According to HSE, a vacant O site near the interface of (001)-oriented monoclinic HfO2 on amorphous SiO2 (site 2.5 Å inside monoclinic HfO2, counted from interface 1, coordinated to 4 Hf) (remark: one site in one model; a metastable level; this method missed its lab check; includes rebonding) has a vertical +2→+1 transition level above the VBM of monoclinic HfO2 of 5.48 eV, a lattice relaxation energy following the vertical +2 → +1 transition of 1.88 eV, a vertical +1→+2 transition level above the VBM of monoclinic HfO2 of 1.70 eV, a lattice relaxation energy following the vertical +1 → +2 transition of 1.90 eV and a mass-weighted structural difference between the equilibrium geometries in charge states +2 and +1 of 9.7 amu^½ Å.